Computed values

Task: estimate the DFT-PBEsol result for ordered Na₀.₅Li₀.₅BiO₃ (space group R32, No. 155).
Answer: formation energy -1.17 eV/atom

Q: What does DFT-PBEsol give for GeN₄Sn₂ (space group I4̄2d, No. 122)?
A: The formation energy is 0.11 eV/atom.

Q: What does r2SCAN+D3(BJ) give for an ultrathin sheet of ordered InTe₀.₅Se₀.₅ (space group P6₃mc, No. 186) (number of layers: 1)?
A: The formation energy is -0.48 eV/atom.

Task: estimate the DFT-PBEsol result for NbSi₂Ti (space group Immm, No. 71) (remark: doubtful: it includes the strain energy of another functional's geometry).
Answer: formation energy -0.53 eV/atom

Task: estimate the MS2 result for CsTlTiF6 (space group P3m1) (remark: doubtful: it includes the strain energy of another functional's geometry).
Answer: formation energy -2.93 eV/atom

Task: estimate the BLYP result for ScAlN2 (space group Pna21) (remark: doubtful: it includes the strain energy of another functional's geometry).
Answer: formation energy -1.63 eV/atom

Q: What does DFT-PBEsol give for Co₁₀Fe₃Ni (space group P3m1, No. 156)?
A: The formation energy is 0.04 eV/atom.

Q: What does DFT-PBE give for AlBIn₃P₅ (space group Cm, No. 8)?
A: The formation energy is -0.18 eV/atom.